{"formula": "Σ99 (771)[1-10] symmetric tilt grain boundary in fcc Cu", "case": "pulled along its normal at 0 K with the lateral lattice held, 66-site bicrystal 2.5 Å across at its narrowest with boundaries 12 Å apart, 450 eV cutoff", "xc": "RPBE", "remark": "not checked against measurements; a lower structure of the boundary exists; a rearranged structure's, as it gave way in part first, so it may depend much on the loading steps; usually a few % past an instability", "ideal tensile strength (the highest normal stress) [GPa]": 16.0}
{"formula": "cadmium sulphide (CdS)", "sg": "F-43m, #216", "case": "in tension along [100], other stresses relaxed", "xc": "RPBE", "remark": "the same calculation in r2SCAN missed its lab check; in r2SCAN an instability sets in before the peak", "ideal tensile strength (first peak of the true stress) [GPa]": 18.9}
{"formula": "W", "sg": "Im-3m", "case": "ordered alloy with S on 1 of 16 W sites, neutral W15S cell of symmetry P4mm, in tension along [100], other stresses relaxed", "xc": "RPBE", "remark": "not checked against measurements; the cell distorts with no load, and only one orientation of that was followed; earlier instabilities weren't tested", "ideal tensile strength (first peak of the true stress) [GPa]": 20.1, "engineering tensile strain at the peak stress [%]": 11, "change in the ideal tensile strength from the pure host's [%]": -26.7}
{"formula": "aluminum nitride (AlN)", "sg": "P6_3mc, #186", "case": "ordered substitutional alloy with Bi occupying 1/8 of the N sites, wurtzite structure, neutral Al8N7Bi cell of symmetry P3m1, in tension along [0001], other stresses relaxed", "xc": "DFT-r2SCAN", "remark": "not checked against measurements; earlier instabilities weren't tested", "ideal tensile strength (first peak of the true stress) [GPa]": 21.0, "engineering tensile strain at the peak stress [%]": 9.4, "change in the ideal tensile strength from the pure host's [%]": -50.8}